Calculated properties

crystal & symmetry & case & functional & remark & result \\
\hline
Ni4Co2AuIn3 & Pm & - & r2SCAN & - & N(E) within ~0.2 eV of E$_{F}$ 0.597 states/eV per atom; DOS spin polarization near E$_{F}$ -27.97 %; largest atomic spin magnetic moment 2.074 μB \\
ZnCu$_{2}$SiS$_{2}$Se$_{2}$ & Fmm2, orthorhombic & at 4 GPa & HSE06 & - & theoretical energy gap 2.21 eV \\
Cs-Na-Mg-Pb compound CsNaMgPb & Ama2, orthorhombic & +1.5% uniaxial strain along [001], other dimensions held & r2SCAN+rVV10 & - & theoretical energy gap 0.00 eV \\
tin indium telluride (Sn$_{2}$In$_{2}$Te$_{5}$) & P-3m1, trigonal & - & LDA & doubtful: it includes the strain energy of another functional's geometry & formation energy per atom -0.23 eV/atom \\
α-Ta$_{2}$C & - & - & rSCAN & doubtful & average Fermi velocity 4.507 10⁵ m/s \\
Nb-Ru-Co compound Nb$_{2}$Ru$_{7}$Co$_{3}$ & Pm, monoclinic & - & r2SCAN & - & theoretical energy gap 0.00 eV \\
Ag2Mo2O7 & P-1 & +2% biaxial strain in the (100) plane, other dimensions held & r2SCAN+rVV10 & - & electron band mass 1.94 m0 \\
manganese iron boride (MnFe$_{3}$B$_{4}$) & Cm, monoclinic & - & MACE-MPA-0 (machine-learned potential) & - & energy relative to the ordered Pmm2 structure -1.900 meV per atom \\